First-principles data

We ran r²SCAN+U on KMn(SO4)2 [C2/m, No. 12] and found that its average volume per atom is 14 Å3/atom.
We ran r²SCAN+rVV10 on NbSi2N4 [P-3m1, No. 164] and found that its calculated E_gap is 0.0 eV.
We ran PBE on TmPd4In3 [Im-3m, No. 229] and found that its enthalpy of formation is -0.6 eV/atom.
We ran PBE+U on CoFeO2 [C2/m, No. 12] and found that its average volume per atom is 10 Å3/atom.
We ran r²SCAN on Li2LaAs [Cmcm] and found that its density is 3.45 g/cc, its energy relative to the most stable decomposition products is 144 meV/atom, its cohesion energy is 3.27 eV/atom and its density of states at the Fermi energy is 0.30 per eV per atom.
We ran r²SCAN on Li2CuAs [P6_3/mmc, No. 194] and found that its density is 4.28 g/cc, its energy relative to the most stable decomposition products is -15 meV/atom, its cohesion energy is 3.07 eV/atom and its density of states at the Fermi energy is 0.08 per eV per atom.
When bismuth triiodide [P4_22_12, No. 94] is calculated with PBE, the enthalpy of formation is -0.3 eV/atom. When BiI3 (AsI3 type, R-3) is measured, the formation enthalpy is -36 kcal/mol (298 K).
We ran r²SCAN+U fit to orders, Monte Carlo on manganese(III) oxide [Pbcn, No. 60] (transition: Néel) and found that its Néel temperature TN from a fit to the energies of magnetic orderings is 106 K. In the lab, Mn2O3 (phase not stated) shows a Néel temperature of 80 K.